Computed values

r2SCAN meta-GGA gives Si substituting for Ga (site 2 of 2) in MgGa2GeN4 in I-4 (1 in 10) a substitutional energy of 0.1 eV.

SevenNet-0 (machine-learned potential) predicts that the (001) surface of alpha-cristobalite GeO2 in P41212 (5.5 Å film) has an E_surf of 1.4 J m-2.